Simulation summary

At the HSE06 on r2SCAN geometries level, an O atom (bonded to 2 In and 1 Ga; 3.09 Å from the defect) at interstitial H (charge +1; as a hydroxyl; nearest metals Ga at 2.3 Å, In at 2.8 Å, In at 2.9 Å, In at 3.2 Å and In at 3.3 Å) in low-density amorphous InGaZnO4 (5.53 g/cm³) (remark: such values missed their lab check; a learned potential made the glass; the sign means little, as η is near 1) shows a quadrupole coupling C_Q of ¹⁷O of 4.90 MHz.